Simulation summary

compound & space group & system & functional & remark & result \\
\hline
SSeZn2 & P-4m2 & - & DFT (PBEsol) & - & εs 10 \\
C2Co6TiZn & P4/mmm & - & DFT (PBEsol) & - & atomic volume 10 Å3/atom \\
sibirskite (BCaHO3) & - & biaxially strained by -1% in the (001) plane & HSE06@PBE & - & theoretical Eg 6.7 eV \\
As2LaLiV & Pmmm & biaxially strained by +2.4% in the (100) plane & DFT (PBEsol) & - & lattice parameter a 3.984 Å; lattice constant b 4.225 Å; c-axis length 5.868 Å; density 5.827 g/cc; mean nearest-neighbour (NN) spacing 2.684 Å; minimum distance from As to its nearest neighbors 2.527 Å \\
zinc aluminate spinel & Fd-3m & biaxially strained by +1.2% in the (001) plane & DFT (r2SCAN) & - & electron effective mass 0.37 m₀ \\
CrLi3Ni4O8 & C2/m & - & PBE+U & - & maximum site-projected spin moment 2.260 μB \\
HfN3Ru2 & P-3m1 & - & r2SCAN+rVV10 & doubtful: it includes the strain energy of another functional's geometry & formation energy per atom -0.4 eV per atom \\
LaO6Pb2Ta & Pmm2 & - & RPBE & doubtful: it includes the strain energy of another functional's geometry & formation energy per atom -2.1 eV per atom \\